Simulation summary

amorphous MoO$_{3}$ with an OH density of 4.1 nm⁻², as a model of native Mo oxide, MoCl5 adsorbed on a full inhibitor layer of butylphosphonic acid (bound by BuPO3H2 + OH* → PC4H10O3* + H2O; 3.4 per nm²), supercell area of 1.46 nm² | r²SCAN+rVV10 (remark: one patch of a glass that a learned potential made) | closest approach of the molecule's Mo to any inhibitor O atom 2.15 angstrom | height of the precursor's Mo relative to the undisturbed layer's topmost non-H atom -1.1 angstrom | Bader net charge of the adsorbate -0.14 e
amorphous SiO$_{2}$ with 4.1 OH/nm², MoO2Cl2 adsorbed on a full inhibitor layer of benzoic acid (bound by PhCOOH + OH* → C7H5O2* + H2O; 3.4 per nm²), less one molecule per cell,, supercell area of 1.45 nm² | r²SCAN+rVV10 (remark: one patch of a glass that a learned potential made; the slab has a lower form) | closest approach of the molecule's Mo to any inhibitor O atom 2.33 angstrom | Bader net charge of the adsorbate -0.05 e